CCSD(T)//ωB97X-D3(BJ) predicts that the gas-phase dissociative ionization e⁻ + ScCl2(OtBu) → ScCl2 + OtBu⁺ (rearranged) + 2 e⁻ (remark: not checked against measurements) has a reaction threshold energy from thermochemistry at 0 K of 11.62 eV.
CCSD(T)//ωB97X-D3(BJ) predicts that the electron-induced heterolytic dissociation HfF4(AsH3) → HfF4⁻ + AsH3⁺ in the gas phase (remark: not checked against measurements) has a reaction threshold energy from thermochemistry at 0 K of 9.59 eV.